| compound | space group | system | functional | remark | result |
|---|---|---|---|---|---|
| TiPd2Zn | Fm-3m | (111) surface | r2SCAN | - | WF 4.65 eV |
| Mo3 O8 Pb2 | No. 160 | - | r2SCAN | - | net magnetic moment μ 0.00 μ_B/atom |
| Bi2 O4 Pd1 | No. 130 | - | r2SCANh | - | calculated bandgap 1.08 eV |
| Hf2 Te7 | No. 11 | - | r2SCAN+D4 | - | net magnetic moment μ 0.00 μ_B/atom |
| alumotantite (AlTaO4) | - | F interstitial defect (F_i) | r2SCAN, against HSE06's band edges | - | donor transition level below the conduction band minimum 2.44 eV; acceptor ionisation energy (E_A − E_V) 2.51 eV; depth of the defect's deepest level from the nearer band edge 2.44 eV |
| La9In3C2 | P-3m1 | - | r2SCAN+rVV10 | the magnetic order is undecided | maximum local magnetic moment 0.04 μ_B; magnetization 0.03 T; spin polarization ratio at the Fermi energy (absolute value) 5 % |
| Ag1 Se32 Te6 W19 | No. 146 | - | r2SCAN+rVV10 | - | bulk elastic modulus 31 GPa |
| Nb5B2HSe | I4/mcm | - | r2SCAN | - | formation enthalpy -0.61 eV per atom |
| Ag4TeO5 | C2/c | - | r2SCAN+rVV10 | - | mass per unit volume 7.93 g/cm3; energy relative to the most stable decomposition products -4 meV atom⁻¹; cohesive energy 3.52 eV per atom |
| B6 Mg4 O13 | No. 217 | - | HSE06 | - | calculated minimum direct band gap 6.97 eV; mass per unit volume 2.95 g/cm3; energy relative to the most stable decomposition products 8 meV atom⁻¹ |
| Au1 B1 Cu5 Ge5 O18 | No. 1 | - | r2SCANh | - | calculated minimum direct band gap 2.66 eV; mass per unit volume 4.01 g/cm3; energy relative to the most stable decomposition products 66 meV atom⁻¹ |
| Ge4 Si11 Sn1 | No. 216 | - | r2SCAN+rVV10 | - | net magnetic moment μ 0.00 μ_B/atom |